Computed values

crystal & case & functional & remark & E$_B$(Ni 2p3/2) − E$_B$(substrate Ni 2p3/2) [eV] \\
\hline
clean NiSi(010) (Pnma setting, b the shortest axis) & surface Ni atom (bonded to 5 Si, and to Ta of the adsorbate; 0.2 Å below the adsorbate-free surface's top heavy atom) beside reacted TaCl5 (split into Cl3Ta (on Ni and Si) and 2 × Cl (on Si)), at a coverage of 0.89/nm² & RPBE ΔSCF on r2SCAN+rVV10 geometries & its lab check passed, but had no case like this; the thin slab distorts; the surface is metastable, as it has a lower form; other products may be lower & -0.14 \\